LAK + Boltzmann transport with a constant mean free path run on marcasite-type cobalt diantimonide, r²SCAN meta-GGA geometry, axes labelled b, a, c from longest to shortest (remark: the same calculation in r2SCAN missed its lab check; so anisotropic that a polycrystal's value can lie far from the mean) finished: 295 K Hall concentration (unsigned, from the mean Hall coefficient) = 0.752 ×10²² cm⁻³, ratio of Hall mobility to mean free path (in nm) at 295 K = 3.10 cm2/V·s
LAK + Boltzmann transport with a constant mean free path run on AlNbRu2 (space group Fm-3m), relaxed using the r2SCAN functional (remark: the same calculation in r2SCAN missed its lab check; its Fermi surface is small, so slight doping could change this greatly; it has a gap, or nearly one, in some functional, so may be no metal) finished: 295 K Hall concentration (unsigned, from the mean Hall coefficient) = 0.0665 ×10²² cm⁻³, ratio of Hall mobility to mean free path (in nm) at 295 K = 2.06 cm2/V·s